Relaxed structures from a DFT study of these cases:
- a Ga vacancy with added H near the interface of amorphous HfO2 on amorphous InGaZnO4
- a Ga vacancy near the interface of amorphous HfO2 on amorphous InGaZnO4

They can include metastable forms and reference structures, such as a clean host or a free molecule. Learned potentials proposed many of the starting structures, and made any amorphous part.

A periodic cell (Ga19HHf40In20O160Zn20, charge -1, net moment 1 μB), relaxed in r2SCAN:
260
Lattice="11 0 0 0 11 0 0 0 26.3517" pbc="T T T"
O 7.925 1.059 0.052
O 6.07 8.386 0.103
In 1.738 9.299 0.238
O 4.384 5.691 0.43
O 5.225 0.081 0.46
Ga 0.851 4.33 0.694
O 3.456 8.255 0.662
In 9.606 2.092 0.923
O 10.362 5.57 0.852
Zn 5.257 2.019 0.995
O 0.216 7.937 1.132
O 7.644 9.778 1.523
Zn 6.985 7.46 1.575
O 7.186 5.396 1.681
In 4.884 9.556 1.805
In 1.898 1.039 1.873
In 9.705 9.521 1.873
O 0.761 10.276 1.859
O 0.733 2.82 1.954
O 1.838 5.36 1.968
Zn 7.291 0.594 2.063
O 3.662 2.169 2.171
Ga 9.004 5.498 2.219
In 3.649 6.594 2.186
O 8.779 7.434 2.31
O 6.622 2.397 2.379
Ga 0.674 6.771 2.497
O 9.23 3.65 2.634
O 9.275 0.834 2.675
O 5.37 7.733 2.773
O 3.236 10.479 2.76
Zn 2.963 3.786 2.87
Zn 6.22 4.188 2.936
O 2.016 7.828 3.132
O 5.864 10.842 3.398
O 4.522 4.888 3.46
O 10.469 5.919 3.634
Ga 1.696 9.637 3.554
Zn 4.267 0.955 3.685
In 0.101 3.822 3.776
Zn 8.192 2.422 3.874
O 10.313 9.262 3.932
O 1.224 0.64 4.076
O 1.991 4.004 4.547
O 7.662 5.973 4.537
In 10.218 0.316 4.627
In 9.132 7.58 4.552
In 5.789 7.176 4.742
Ga 6.852 10.374 4.851
O 6.785 3.265 5.016
O 3.675 6.826 4.97
O 7.292 8.641 4.988
O 8.199 0.659 5.247
O 10.17 2.622 5.176
O 2.277 9.553 5.347
O 3.765 1.782 5.351
In 3.647 4.803 5.525
Ga 7.259 4.797 5.9
In 2.062 0.633 6.056
Zn 5.451 2.162 6.067
Ga 3.004 8.069 6.103
O 5.984 0.116 6.315
O 5.635 5.596 6.324
O 9.872 7.504 6.521
O 0.036 10.666 6.529
O 4.767 8.516 6.692
Ga 10.614 3.091 6.91
Zn 0.292 8.756 7.037
Ga 7.739 0.978 7.106
O 0.046 4.807 7.357
O 8.305 4.864 7.406
O 1.813 7.508 7.373
O 1.001 1.958 7.536
O 3.226 4.475 7.531
Ga 4.901 10.167 7.483
O 6.473 2.259 7.721
Ga 9.685 6.108 7.681
Zn 5.625 7.035 7.667
O 3.184 10.819 7.714
O 9.2 2.192 7.772
Zn 1.686 5.663 8.017
O 8.506 10.592 8.043
In 10.424 0.441 8.432
O 7.195 7.334 8.698
Zn 2.088 2.436 9.024
In 7.817 3.483 8.979
O 0.601 9.653 9.009
O 5.815 10.452 9.019
Ga 4.238 4.632 9.14
O 4.451 6.552 9.116
In 7.608 9.236 9.304
Ga 2.39 10.17 9.273
Zn 5.526 1.418 9.449
O 10.109 6.626 9.368
O 3.957 2.805 9.594
O 6.069 4.574 9.89
O 2.413 5.405 9.974
O 3.619 9.04 10.01
O 2.156 0.695 10.219
O 7.163 1.998 10.335
O 10.049 0.992 10.386
Ga 3.114 7.231 10.374
In 6.244 6.653 10.529
Ga 0.058 8.907 10.688
O 1.225 2.918 10.758
O 8.835 4.037 10.803
Ga 9.491 5.778 10.832
O 9.211 9.206 10.76
O 1.411 7.718 11.005
O 6.435 8.808 11.104
Ga 4.892 9.887 11.163
O 4.991 0.713 11.257
Ga 1.526 4.596 11.396
In 8.345 0.712 11.458
Zn 0.643 1.007 11.496
In 3.391 1.975 11.524
Zn 6.854 3.441 11.727
O 8.034 6.543 11.674
O 4.404 6.704 11.724
O 10.925 5.343 11.97
O 0.588 10.124 12.039
O 2.985 3.96 12.492
H 1.792 7.276 12.57
In 8.336 8.545 12.611
In 9.805 3.371 12.774
O 4.196 9.5 12.846
O 7.989 2.233 12.938
Ga 4.204 5.3 12.855
O 5.907 4.499 13.069
O 7.756 10.592 13.082
O 0.065 1.769 13.16
O 2.76 1.205 13.328
O 1.973 6.674 13.339
O 10.232 7.891 13.413
Zn 7.361 5.839 13.698
Zn 5.473 8.509 13.704
Zn 0.21 9.539 13.839
O 9.109 4.97 13.936
O 7.069 7.696 13.975
O 0.586 4.105 14.081
Hf 0.013 6.088 14.114
Zn 3.183 10.461 14.142
Hf 1.676 2.501 14.402
Hf 7.395 0.965 14.658
O 4.188 5.731 14.66
O 1.895 8.949 14.785
O 5.794 2.306 15.151
Hf 2.95 7.32 15.247
O 0.195 10.724 15.346
O 8.827 2.472 15.471
Hf 5.277 4.218 15.474
O 4.665 8.373 15.499
O 7.036 5.178 15.703
O 1.508 5.962 15.681
O 5.883 10.841 15.706
O 3.278 3.072 15.759
O 8.539 10.893 15.768
O 3.071 0.044 16.014
O 10.035 6.15 15.952
O 0.815 2.109 16.145
Hf 8.954 4.434 16.07
Hf 10.008 1.02 16.434
Hf 4.56 1.271 16.52
Hf 1.289 9.735 16.765
O 7.543 7.99 16.943
Hf 5.923 9.09 16.881
O 2.427 7.903 17.184
O 10.816 8.248 17.202
O 10.852 4.203 17.352
O 5.266 4.309 17.43
Hf 0.546 6.373 17.396
Hf 1.81 3.261 17.548
O 8.256 4.602 17.923
O 10.512 10.614 17.891
O 5.119 7.455 17.971
O 5.876 1.477 18.063
Hf 6.694 6.088 18.131
O 9.373 1.947 18.21
O 3.449 2.156 18.232
Hf 9.037 8.719 18.16
O 2.259 10.31 18.398
O 2.04 5.125 18.48
O 5.078 9.97 18.553
O 7.909 10.333 18.614
O 1.041 2.172 18.983
Hf 3.525 8.528 19.028
Hf 5.214 3.194 19.189
Hf 9.881 3.767 19.176
O 10.578 5.998 19.24
O 8.098 7.138 19.193
Hf 9.652 0.476 19.601
Hf 2.556 0.838 19.747
O 5.822 5.28 19.725
O 1.658 7.763 19.711
Hf 6.323 0.259 19.789
O 9.969 8.769 20.005
O 6.84 2.494 20.191
O 4.555 1.282 20.399
O 8.65 4.737 20.443
Hf 1.391 5.754 20.354
O 0.459 0.142 20.626
O 9.663 2.251 20.697
O 4.261 7.597 20.667
O 2.993 9.922 20.656
O 4.105 3.818 20.776
O 0.399 4.074 20.775
O 8.133 0.167 20.947
Hf 9.259 6.643 20.86
Hf 0.755 9.099 21.058
O 2.274 1.951 21.491
O 6 9.902 21.452
Hf 4.691 5.707 21.571
Hf 7.631 3.538 21.722
O 0.163 6.956 21.727
Hf 0.362 2.261 21.837
O 7.934 7.779 21.864
O 2.564 5.903 21.965
Hf 4.146 2.331 22.338
O 6.527 5.171 22.266
Hf 4.187 9.204 22.261
Hf 7.923 9.735 22.383
O 2.073 8.652 22.609
O 10.097 9.495 22.579
O 8.941 5.531 22.809
O 4.061 0.214 22.851
O 6.209 2.426 22.877
O 5.1 7.358 23.084
O 8.809 2.806 23.22
O 4.171 4.274 23.207
O 0.581 0.806 23.443
Hf 1.544 6.913 23.425
O 0.449 3.388 23.514
Hf 7.256 6.684 23.545
O 8.535 0.074 24.011
O 7.254 8.743 24.105
O 3.288 2.112 24.32
Hf 9.707 4.393 24.318
Hf 10.421 10.389 24.372
Hf 7.37 1.963 24.535
O 3.984 9.249 24.503
O 6.148 0.299 24.565
O 0.105 5.994 24.584
O 2.964 6.318 24.692
Hf 4.152 0.226 24.871
O 5.903 5.825 24.886
O 0.626 8.605 24.894
Hf 1.208 2.042 24.975
Hf 3.994 4.325 25.172
O 8.514 6.367 25.206
Hf 4.595 7.396 25.303
O 8.196 3.634 25.502
O 5.56 3.07 25.749
Hf 7.292 10.008 25.778
O 10.838 0.76 25.932
O 10.721 3.296 25.907
Hf 10.171 7.253 25.855
O 9.314 9.23 25.909
O 2.239 3.685 25.994
O 2.405 0.356 26.104
Zn 6.807 4.767 26.251

A periodic cell (Ga19HHf40In20O160Zn20, charge -2), relaxed in r2SCAN:
260
Lattice="11 0 0 0 11 0 0 0 26.3517" pbc="T T T"
O 7.929 1.062 0.05
O 6.075 8.384 0.102
In 1.743 9.298 0.238
O 4.386 5.692 0.431
O 5.232 0.076 0.453
Ga 0.848 4.333 0.692
O 3.461 8.253 0.662
In 9.61 2.09 0.93
O 10.358 5.569 0.851
Zn 5.266 2.015 0.995
O 0.219 7.936 1.129
O 7.643 9.78 1.522
Zn 6.989 7.456 1.574
O 7.186 5.391 1.686
In 4.892 9.554 1.801
In 1.896 1.038 1.871
O 0.734 2.82 1.95
In 9.706 9.525 1.875
O 0.763 10.275 1.852
O 1.839 5.364 1.958
Zn 7.301 0.595 2.071
O 3.665 2.163 2.161
Ga 9.003 5.497 2.223
In 3.655 6.592 2.194
O 8.784 7.434 2.303
O 6.635 2.394 2.368
Ga 0.676 6.771 2.494
O 9.233 3.646 2.634
O 9.287 0.819 2.672
O 3.238 10.48 2.74
O 5.378 7.733 2.77
Zn 2.966 3.782 2.855
Zn 6.233 4.176 2.955
O 2.017 7.831 3.122
O 4.524 4.878 3.446
O 5.863 10.84 3.393
O 10.473 5.917 3.629
Ga 1.704 9.64 3.55
Zn 4.263 0.948 3.684
In 0.103 3.819 3.779
Zn 8.211 2.414 3.894
O 10.322 9.254 3.927
O 1.226 0.634 4.074
O 1.996 4.004 4.526
O 7.675 5.97 4.529
In 10.225 0.298 4.644
In 9.143 7.576 4.556
In 5.796 7.188 4.746
Ga 6.853 10.375 4.846
O 3.678 6.828 4.943
O 6.774 3.267 4.994
O 7.305 8.644 4.97
O 8.201 0.656 5.241
O 10.157 2.606 5.158
O 3.764 1.78 5.343
O 2.322 9.562 5.322
In 3.651 4.807 5.508
Ga 7.258 4.791 5.89
In 2.07 0.619 6.064
Zn 5.444 2.155 6.077
Ga 3.008 8.066 6.09
O 5.982 0.109 6.304
O 5.642 5.607 6.302
O 9.866 7.493 6.525
O 0.049 10.643 6.537
O 4.783 8.504 6.669
Ga 10.604 3.068 6.901
Ga 7.74 0.961 7.114
Zn 0.279 8.733 7.102
O 0.052 4.793 7.285
O 1.814 7.488 7.343
O 8.297 4.834 7.394
O 0.999 1.95 7.514
O 3.24 4.475 7.499
Ga 4.913 10.15 7.483
O 6.478 2.249 7.711
Ga 9.681 6.072 7.659
Zn 5.64 7.03 7.665
O 3.193 10.79 7.703
O 9.196 2.176 7.765
Zn 1.682 5.642 8.003
O 8.522 10.565 8.018
In 10.431 0.42 8.457
O 7.206 7.332 8.694
Zn 2.048 2.438 9.033
In 7.806 3.465 8.989
O 0.605 9.629 9.023
O 5.844 10.456 9
Ga 4.224 4.623 9.134
O 4.459 6.555 9.097
O 10.12 6.54 9.341
In 7.629 9.231 9.316
Ga 2.393 10.173 9.277
Zn 5.493 1.409 9.459
O 3.946 2.789 9.567
O 6.06 4.571 9.882
O 2.446 5.365 9.92
O 3.625 9.041 10.006
O 2.115 0.703 10.183
Ga 3.11 7.22 10.347
O 9.997 1.051 10.367
O 7.122 1.997 10.35
In 6.24 6.652 10.52
O 9.238 9.166 10.746
O 1.216 2.943 10.751
O 8.809 4.031 10.813
Ga 9.485 5.768 10.831
Ga 0.128 8.892 10.764
O 1.417 7.612 10.957
O 6.431 8.81 11.102
O 4.928 0.699 11.244
Ga 4.877 9.874 11.181
Ga 1.527 4.621 11.357
In 8.331 0.719 11.466
Zn 0.573 0.941 11.52
In 3.318 1.972 11.502
Zn 6.844 3.443 11.74
O 8.029 6.538 11.668
O 4.405 6.697 11.705
O 10.916 5.322 11.978
O 0.555 10.088 12.079
O 2.981 3.984 12.463
H 1.798 7.273 12.541
In 8.352 8.548 12.598
In 9.816 3.377 12.759
Ga 4.2 5.305 12.847
O 7.984 2.237 12.95
O 4.195 9.489 12.869
O 5.907 4.506 13.087
O 7.732 10.593 13.082
O 0.045 1.793 13.203
O 1.971 6.706 13.346
O 2.785 1.235 13.352
O 10.205 7.865 13.442
Zn 7.37 5.847 13.691
Zn 5.496 8.531 13.724
Zn 0.192 9.531 13.847
O 9.105 4.959 13.945
O 7.085 7.702 13.971
O 0.612 4.142 14.127
Hf 0.026 6.095 14.119
Zn 3.147 10.476 14.123
Hf 1.614 2.488 14.393
Hf 7.391 0.973 14.659
O 4.186 5.739 14.656
O 1.901 8.966 14.81
O 5.792 2.315 15.151
Hf 2.959 7.338 15.243
O 0.195 10.729 15.365
O 8.811 2.472 15.495
Hf 5.266 4.224 15.469
O 4.686 8.372 15.519
O 7.03 5.191 15.722
O 1.523 5.995 15.699
O 5.879 10.853 15.716
O 3.281 3.076 15.79
O 8.533 10.89 15.767
O 3.071 0.046 16.024
O 10.041 6.149 15.965
Hf 8.95 4.439 16.064
O 0.806 2.111 16.172
Hf 10 1.016 16.436
Hf 4.545 1.286 16.515
Hf 1.301 9.746 16.764
O 7.55 8 16.945
Hf 5.932 9.107 16.891
O 2.449 7.923 17.197
O 10.824 8.255 17.212
O 10.862 4.213 17.364
O 5.269 4.322 17.434
Hf 0.547 6.379 17.397
Hf 1.817 3.268 17.543
O 8.266 4.605 17.931
O 10.496 10.614 17.906
O 5.133 7.469 17.989
O 5.872 1.486 18.067
Hf 6.697 6.092 18.119
O 9.374 1.952 18.22
O 3.451 2.163 18.247
Hf 9.044 8.728 18.158
O 2.255 10.322 18.412
O 2.046 5.133 18.488
O 5.074 9.98 18.567
O 7.901 10.336 18.62
O 1.047 2.182 18.997
Hf 3.527 8.538 19.027
Hf 5.216 3.204 19.185
Hf 9.882 3.774 19.173
O 8.106 7.141 19.19
O 10.584 6.005 19.252
Hf 9.649 0.484 19.607
O 5.828 5.288 19.725
O 1.661 7.771 19.721
Hf 6.319 0.269 19.787
Hf 2.555 0.85 19.75
O 9.97 8.772 20.012
O 6.842 2.502 20.192
O 4.557 1.289 20.41
Hf 1.395 5.758 20.354
O 8.657 4.745 20.45
O 0.454 0.152 20.636
O 9.659 2.261 20.704
O 4.262 7.603 20.673
O 2.988 9.928 20.667
O 4.108 3.825 20.778
O 0.402 4.081 20.785
Hf 9.262 6.653 20.857
O 8.129 0.174 20.953
Hf 0.76 9.105 21.06
O 2.277 1.957 21.502
O 6 9.906 21.458
Hf 4.697 5.713 21.566
Hf 7.638 3.541 21.719
O 0.165 6.963 21.735
Hf 0.362 2.268 21.836
O 7.931 7.783 21.866
O 2.568 5.908 21.967
Hf 4.149 2.337 22.337
O 6.53 5.174 22.267
Hf 4.188 9.207 22.261
Hf 7.921 9.739 22.384
O 2.073 8.656 22.618
O 10.095 9.498 22.584
O 8.943 5.537 22.816
O 4.061 0.218 22.854
O 6.213 2.431 22.878
O 5.103 7.36 23.087
O 8.814 2.808 23.222
O 4.175 4.277 23.209
O 0.58 0.809 23.446
Hf 1.543 6.916 23.423
O 0.45 3.391 23.518
Hf 7.257 6.686 23.546
O 8.537 0.079 24.012
O 7.255 8.748 24.106
O 3.291 2.118 24.323
Hf 9.707 4.397 24.32
Hf 10.422 10.391 24.374
Hf 7.374 1.967 24.533
O 3.988 9.251 24.506
O 6.15 0.304 24.561
O 0.106 5.997 24.589
O 2.964 6.32 24.694
Hf 4.154 0.229 24.871
O 5.904 5.825 24.887
O 0.625 8.609 24.896
Hf 1.208 2.044 24.975
Hf 3.994 4.326 25.172
O 8.511 6.375 25.21
Hf 4.596 7.396 25.304
O 8.192 3.643 25.497
O 5.56 3.071 25.75
Hf 7.291 10.013 25.778
O 10.841 0.762 25.935
O 10.717 3.296 25.909
Hf 10.17 7.257 25.857
O 9.314 9.235 25.911
O 2.236 3.689 25.993
O 2.406 0.356 26.101
Zn 6.801 4.766 26.258

A periodic cell (Ga19HHf40In20O160Zn20, net moment 2 μB), relaxed in r2SCAN:
260
Lattice="11 0 0 0 11 0 0 0 26.3517" pbc="T T T"
O 7.896 1.008 0.098
O 6.085 8.379 0.121
In 1.742 9.289 0.23
O 4.398 5.689 0.432
O 5.226 0.082 0.456
Ga 0.875 4.342 0.699
O 3.463 8.249 0.66
In 9.572 2.148 0.9
O 10.367 5.571 0.856
Zn 5.233 2.031 0.976
O 0.22 7.937 1.132
Zn 6.968 7.428 1.588
O 7.62 9.796 1.56
O 7.186 5.383 1.696
In 4.875 9.55 1.79
In 1.888 1.05 1.86
In 9.722 9.538 1.858
O 0.779 10.274 1.859
Zn 7.271 0.612 2.027
O 0.746 2.837 1.964
O 1.844 5.374 1.977
O 3.663 2.173 2.159
Ga 9.013 5.505 2.218
In 3.66 6.585 2.191
O 6.65 2.402 2.326
O 8.768 7.45 2.275
Ga 0.684 6.787 2.505
O 9.234 3.656 2.636
O 9.251 0.835 2.651
O 5.369 7.743 2.78
O 3.258 10.495 2.759
Zn 2.962 3.783 2.876
Zn 6.244 4.177 2.981
O 2.028 7.843 3.13
O 5.903 10.897 3.359
O 4.529 4.872 3.461
O 10.457 5.94 3.625
Ga 1.727 9.65 3.551
Zn 4.266 0.97 3.676
In 0.106 3.838 3.778
Zn 8.247 2.422 3.907
O 10.286 9.266 3.917
O 1.226 0.638 4.069
O 1.99 4.008 4.55
O 7.654 5.99 4.531
In 10.225 0.303 4.627
In 9.123 7.591 4.554
In 5.778 7.196 4.76
Ga 6.865 10.394 4.832
O 6.784 3.28 4.973
O 3.668 6.821 4.961
O 7.286 8.659 4.963
O 8.208 0.671 5.242
O 10.16 2.624 5.161
O 3.767 1.795 5.338
O 2.308 9.565 5.337
In 3.646 4.802 5.53
Ga 7.256 4.805 5.892
In 2.068 0.634 6.056
Zn 5.453 2.166 6.059
Ga 3 8.066 6.097
O 5.978 0.12 6.287
O 5.632 5.595 6.321
O 9.861 7.507 6.521
O 0.044 10.658 6.522
O 4.774 8.507 6.677
Ga 10.61 3.089 6.903
Ga 7.743 0.974 7.107
Zn 0.283 8.748 7.057
O 0.046 4.807 7.331
O 8.305 4.853 7.391
O 1.81 7.506 7.365
O 1 1.958 7.523
O 3.222 4.47 7.532
Ga 4.907 10.163 7.465
O 6.475 2.259 7.705
Ga 9.682 6.102 7.673
Zn 5.625 7.03 7.674
O 3.192 10.818 7.707
O 9.199 2.189 7.767
Zn 1.68 5.66 8.019
O 8.513 10.582 8.027
In 10.428 0.438 8.428
O 7.199 7.329 8.695
Zn 2.09 2.437 9.012
In 7.815 3.485 8.977
O 0.604 9.652 9.006
O 5.826 10.46 8.995
Ga 4.237 4.63 9.14
O 4.45 6.551 9.115
In 7.614 9.232 9.297
Ga 2.396 10.17 9.267
Zn 5.523 1.416 9.44
O 10.114 6.604 9.359
O 3.963 2.797 9.586
O 6.069 4.572 9.884
O 2.413 5.402 9.97
O 3.624 9.04 10.005
O 2.153 0.694 10.21
O 7.155 1.993 10.328
O 10.044 0.993 10.379
Ga 3.114 7.229 10.373
In 6.245 6.652 10.53
O 1.234 2.915 10.75
Ga 0.065 8.914 10.692
O 8.826 4.033 10.803
Ga 9.49 5.773 10.831
O 9.217 9.204 10.752
O 1.412 7.718 11.003
O 6.438 8.81 11.094
O 4.984 0.706 11.239
Ga 4.894 9.878 11.157
Ga 1.525 4.595 11.393
In 8.344 0.712 11.457
Zn 0.64 1.01 11.488
In 3.383 1.978 11.518
Zn 6.857 3.445 11.725
O 8.036 6.544 11.672
O 4.404 6.71 11.725
O 10.922 5.333 11.97
O 0.587 10.132 12.042
O 2.985 3.962 12.488
H 1.79 7.277 12.568
In 8.344 8.546 12.605
In 9.803 3.369 12.782
O 7.988 2.232 12.934
Ga 4.204 5.302 12.853
O 4.214 9.52 12.853
O 5.908 4.502 13.067
O 7.756 10.591 13.081
O 0.074 1.774 13.153
O 2.771 1.21 13.329
O 1.972 6.676 13.338
O 10.234 7.892 13.411
Zn 7.36 5.837 13.698
Zn 5.482 8.525 13.716
Zn 0.208 9.54 13.841
O 9.106 4.97 13.938
O 7.071 7.695 13.966
O 0.584 4.104 14.089
Hf 0.012 6.088 14.114
Zn 3.177 10.469 14.143
Hf 1.678 2.501 14.405
Hf 7.394 0.966 14.659
O 4.186 5.731 14.659
O 1.901 8.955 14.783
O 5.795 2.307 15.153
Hf 2.949 7.319 15.244
O 0.188 10.722 15.35
O 8.828 2.471 15.47
Hf 5.277 4.219 15.474
O 4.673 8.369 15.497
O 7.034 5.183 15.707
O 1.506 5.967 15.68
O 5.879 10.84 15.705
O 3.277 3.072 15.762
O 8.533 10.895 15.777
O 3.067 0.046 16.017
O 10.034 6.15 15.953
O 0.814 2.106 16.148
Hf 8.953 4.434 16.071
Hf 10.004 1.02 16.44
Hf 4.558 1.273 16.52
Hf 1.288 9.734 16.765
O 7.545 7.998 16.945
Hf 5.924 9.095 16.887
O 2.43 7.907 17.182
O 10.817 8.249 17.207
O 10.85 4.202 17.355
O 5.265 4.308 17.431
Hf 0.543 6.372 17.395
Hf 1.807 3.258 17.551
O 8.256 4.602 17.927
O 10.506 10.613 17.9
O 5.116 7.455 17.968
O 5.872 1.474 18.066
Hf 6.695 6.088 18.13
O 9.371 1.949 18.219
O 3.446 2.154 18.235
Hf 9.04 8.722 18.163
O 2.258 10.308 18.401
O 2.038 5.124 18.48
O 5.077 9.966 18.562
O 7.91 10.337 18.625
O 1.037 2.17 18.992
Hf 3.522 8.526 19.026
Hf 5.211 3.192 19.186
Hf 9.877 3.771 19.178
O 10.578 5.997 19.244
O 8.099 7.139 19.193
Hf 9.645 0.479 19.607
Hf 2.552 0.836 19.747
O 5.821 5.28 19.725
O 1.658 7.762 19.714
Hf 6.319 0.257 19.793
O 9.969 8.764 20.014
O 6.833 2.488 20.197
O 4.549 1.277 20.403
O 8.649 4.741 20.45
Hf 1.392 5.751 20.351
O 0.452 0.145 20.635
O 9.646 2.259 20.716
O 4.262 7.596 20.67
O 2.982 9.916 20.662
O 4.102 3.815 20.774
O 0.399 4.072 20.776
Hf 9.261 6.649 20.858
O 8.129 0.166 20.959
Hf 0.76 9.098 21.06
O 2.273 1.948 21.495
O 5.997 9.899 21.461
Hf 4.694 5.702 21.565
Hf 7.638 3.529 21.717
O 0.165 6.958 21.733
Hf 0.362 2.261 21.831
O 7.929 7.777 21.867
O 2.565 5.899 21.965
Hf 4.139 2.328 22.331
O 6.529 5.16 22.265
Hf 4.186 9.194 22.256
Hf 7.922 9.733 22.387
O 2.069 8.648 22.621
O 10.082 9.504 22.595
O 8.948 5.532 22.821
O 4.048 0.206 22.85
O 6.204 2.417 22.884
O 5.105 7.346 23.089
O 4.173 4.271 23.204
O 8.771 2.825 23.262
Hf 1.542 6.905 23.419
O 0.574 0.806 23.453
O 0.433 3.387 23.512
Hf 7.261 6.668 23.537
O 8.519 0.074 24.043
O 7.26 8.726 24.114
O 3.289 2.113 24.32
Hf 9.706 4.392 24.34
Hf 10.417 10.398 24.382
Hf 7.328 1.968 24.543
O 3.99 9.238 24.509
O 6.137 0.286 24.558
O 0.104 5.999 24.594
O 2.971 6.312 24.694
Hf 4.137 0.219 24.861
O 5.912 5.807 24.889
O 0.605 8.615 24.904
Hf 1.206 2.051 24.975
Hf 4.005 4.323 25.165
O 8.51 6.319 25.223
Hf 4.599 7.383 25.298
O 8.245 3.565 25.603
O 5.587 3.055 25.723
Hf 7.276 9.995 25.759
O 10.815 0.787 25.944
O 10.755 3.318 25.91
Hf 10.161 7.247 25.865
O 9.297 9.231 25.947
O 2.262 3.682 26.005
O 2.394 0.351 26.098
Zn 6.84 4.763 26.25
